Task: estimate the GGA-PBEsol result for Ca2 Cl2 Cr1 O2 [I4/mmm] (remark: not the ground state).
Answer: average volume per atom 16.1 Å^3/atom